According to r²SCAN, RuRhP in F-43m, #216 has an ε<sub>2</sub>^inter(0.5 eV) of 69, an ε<sub>2</sub>^inter(0.75 eV) of 36, an ε<sub>2</sub>^inter(1 eV) of 19, an ε<sub>2</sub>^inter(1.25 eV) of 12, an ε<sub>2</sub>^inter(1.5 eV) of 6.5 and an ε<sub>2</sub>^inter(2 eV) of 11.
At the r²SCAN level, orthorhombic Nd<sub>2</sub>S<sub>3</sub> (remark: 4f levels left out) shows a dE_g/dP of -31.1 meV/GPa, a calculated band gap volume deformation potential of 2.48 eV, a calculated direct-gap volume deformation potential a<sub>V</sub> of 2.48 eV and a B of 79.6 GPa.